Calculated properties

Compound, Case, Theory, Remark, Ga 1s XPS binding energy shift (initial-state approximation) referenced to the mean of all Ga sites in the defect-free film [eV], Initial-state gallium 1s core-electron binding energy minus that of the same atom without the defect [eV]
amorphous InGaZnO4 generated with a cooling rate of 3 K/ps, "Ga atom (bonded to 4 O; 3.24 Å from the defect) at an O vacancy (charge +2; the missing O was bonded to 1 In and 2 Ga; nearest metals Ga at 2.2 Å, In at 2.5 Å, Ga at 2.7 Å, Ga at 3.2 Å and In at 3.7 Å)", DFT-r2SCAN, "not checked against measurements; a learned potential made the glass; includes a lasting rearrangement of the glass; without the cell's charged background, about 0.2 eV higher per unit of positive charge; with the core hole its sign may differ", 0.14, 0.01